formula	space group	functional	result
SmSF	P4/nmm	r2SCAN+SOC	intrinsic conductivity normalised by the relaxation time τ at 900 K 0.00038 ×10¹⁸ per Ω m s
monoclinic AsP$_3$	Cm, monoclinic	HSE06+SOC	intrinsic conductivity per relaxation time σ/τ at 300 K along the least conductive axis 8.2e-05 ×10¹⁸ per Ω m s; intrinsic conductivity per relaxation time σ/τ at 600 K along the least conductive axis 0.051 ×10¹⁸ per Ω m s; intrinsic conductivity per relaxation time σ/τ at 900 K along the least conductive axis 0.55 ×10¹⁸ per Ω m s